Simulation summary

crystal & symmetry & system & method & result \\
\hline
TeAs$_{2}$ & #164 & at p = 1 GPa & r2SCAN+D3(BJ) & mean atomic volume 24.1 Å3/atom \\
ordered Cd$_{0.8}$Mg$_{0.2}$S$_{0.2}$Te$_{0.8}$ & #8 & - & DFT-HSE06 & theoretical E$_{gap}$ 1.69 eV \\
Ta$_{6}$V$_{2}$HfC$_{6}$ & #71 & -3.6% (010) biaxial strain & DFT-PBEsol & mean atomic volume 11.8 Å3/atom \\
Sc2GeI2 & R-3m & - & HSE06+D3(BJ) & theoretical E$_{gap}$ 0.42 eV \\